r²SCAN predicts that strontium fluoride (space group Fm3̄m) (C1 (fluorite) structure, fully relaxed tensile deformation in the [110] direction) has a true tensile stress (at 1% tensile strain) of 0.89 GPa, a true tensile stress (at 2.5% tensile strain) of 2.18 GPa, a true tensile stress (at 5% tensile strain) of 4.22 GPa, a true tensile stress (at 7.5% tensile strain) of 6.03 GPa, a true tensile stress (at 10% tensile strain) of 7.61 GPa and a true tensile stress (at 12.5% tensile strain) of 8.91 GPa.
GGA-PBEsol predicts that palladium (space group Fm3̄m) (under [111] uniaxial tensile stress) has a true tensile stress (at 1% tensile strain) of 1.94 GPa, a true tensile stress (at 2.5% tensile strain) of 4.75 GPa, a true tensile stress (at 5% tensile strain) of 9.17 GPa and a true tensile stress (at 7.5% tensile strain) of 13.3 GPa.
r²SCAN gives HfC (space group Fm-3m) (in tension along [100], other stresses relaxed) a true tensile stress (at 1% tensile strain) of 4.69 GPa, a true tensile stress (at 2.5% tensile strain) of 10.8 GPa, a true tensile stress (at 5% tensile strain) of 18.8 GPa and a true tensile stress (at 7.5% tensile strain) of 24.6 GPa.
GGA-PBEsol predicts that beryllium oxide (space group P6₃mc) (wurtzite, uniaxial tension along [101̄0], all other stress components relaxed) has a true tensile stress (at 1% tensile strain) of 3.87 GPa, a true tensile stress (at 2.5% tensile strain) of 9.44 GPa, a true tensile stress (at 5% tensile strain) of 18.2 GPa, a true tensile stress (at 7.5% tensile strain) of 26.0 GPa, a true tensile stress (at 10% tensile strain) of 32.6 GPa and a true tensile stress (at 12.5% tensile strain) of 37.7 GPa.
r²SCAN gives Ti2AlN (space group P63/mmc) (MAX-phase structure, in tension along [10-10], other stresses relaxed) a true tensile stress (at 15% tensile strain) of 24.3 GPa, a true tensile stress (at 17.5% tensile strain) of 25.2 GPa, a true tensile stress (at 20% tensile strain) of 25.6 GPa, a true tensile stress (at 22.5% tensile strain) of 25.8 GPa, a true tensile stress (at 25% tensile strain) of 25.8 GPa and a true tensile stress (at 27.5% tensile strain) of 25.4 GPa.
r²SCAN predicts that zirconia (space group P2₁/c) (baddeleyite-type, a < b < c setting, β = 99°, fully relaxed uniaxial tension in the [001] direction) (remark: past the peak, where the crystal may have given way) has a true tensile stress (at 8.4% tensile strain) of 15.0 GPa.
GGA-PBEsol predicts that dititanium nitride (space group P4₂/mnm) (anti-rutile-type structure, in tension along [001], other stresses relaxed) has a true tensile stress (at 30% tensile strain) of 42.5 GPa, a true tensile stress (at 32.5% tensile strain) of 42.2 GPa, a true tensile stress (at 35% tensile strain) of 41.8 GPa and a true tensile stress (at 37.5% tensile strain) of 41.4 GPa.
RPBE gives aluminum nitride (space group F4̄3m) (under [110] uniaxial tensile stress) a true tensile stress (at 15% tensile strain) of 28.0 GPa, a true tensile stress (at 17.5% tensile strain) of 29.7 GPa, a true tensile stress (at 19.3% tensile strain) of 30.0 GPa, a true tensile stress (at 20% tensile strain) of 29.9 GPa and a true tensile stress (at 21.2% tensile strain) of 29.5 GPa.
RPBE predicts that germanium (space group P6₃/mmc) (hexagonal-diamond structure, in tension along [10-10], other stresses relaxed) has a true tensile stress (at 15% tensile strain) of 10.5 GPa, a true tensile stress (at 17.5% tensile strain) of 11.1 GPa, a true tensile stress (at 20% tensile strain) of 11.3 GPa, a true tensile stress (at 22.5% tensile strain) of 11.2 GPa and a true tensile stress (at 25% tensile strain) of 10.7 GPa.
RPBE predicts that Mo3Al (space group Pm-3n) (Cr3Si-type structure, in tension along [111], other stresses relaxed) has a true tensile stress (at 15% tensile strain) of 27.1 GPa, a true tensile stress (at 17.5% tensile strain) of 29.0 GPa, a true tensile stress (at 20% tensile strain) of 30.1 GPa, a true tensile stress (at 21.3% tensile strain) of 30.2 GPa, a true tensile stress (at 22.5% tensile strain) of 30.1 GPa and a true tensile stress (at 23.8% tensile strain) of 29.6 GPa.
RPBE predicts that zinc telluride (space group F4̄3m) (under [111] uniaxial tensile stress) has a true tensile stress (at 1% tensile strain) of 0.66 GPa, a true tensile stress (at 2.5% tensile strain) of 1.63 GPa, a true tensile stress (at 5% tensile strain) of 3.08 GPa, a true tensile stress (at 7.5% tensile strain) of 4.27 GPa, a true tensile stress (at 10% tensile strain) of 5.03 GPa and a true tensile stress (at 11.2% tensile strain) of 5.13 GPa.
RPBE predicts that ordered Nb-for-Ti substitution (1 per 8 Ti sites) in titanium nitride (space group Fm3̄m) (neutral Ti7NbN8 cell of symmetry Fm-3m, in tension along [100], other stresses relaxed) has a true tensile stress (at 1% tensile strain) of 4.67 GPa, a true tensile stress (at 2.5% tensile strain) of 10.9 GPa, a true tensile stress (at 5% tensile strain) of 18.9 GPa, a true tensile stress (at 7.5% tensile strain) of 24.4 GPa, a true tensile stress (at 10% tensile strain) of 27.4 GPa and a true tensile stress (at 12.5% tensile strain) of 28.3 GPa.